Calculated properties

InBi (indium bismuthide) [R-3m] / PET-OMat-S (machine-learned potential) / total energy with respect to the F-43m structure 30.91 meV per atom